TiN (space group Fm-3m), ordered alloy with B on 1 of 8 N sites, neutral Ti8N7B cell of symmetry Fm-3m, in tension along [100], other stresses relaxed / RPBE / σ_true at 15% tensile strain 25.8 GPa / σ_true at 17.5% tensile strain 25.2 GPa
Mo (space group Im-3m), ordered alloy with Cr on 1 of 16 Mo sites, neutral Mo15Cr cell of symmetry Pm-3m, in tension along [100], other stresses relaxed / DFT (r2SCAN) (remark: run without spin, though a magnetic state lies lower at the highest stress) / σ_true at 1% tensile strain 4.12 GPa / σ_true at 2.5% tensile strain 9.80 GPa / σ_true at 5% tensile strain 18.0 GPa / σ_true at 7.5% tensile strain 24.4 GPa / σ_true at 10% tensile strain 29.0 GPa / σ_true at 11.2% tensile strain 30.1 GPa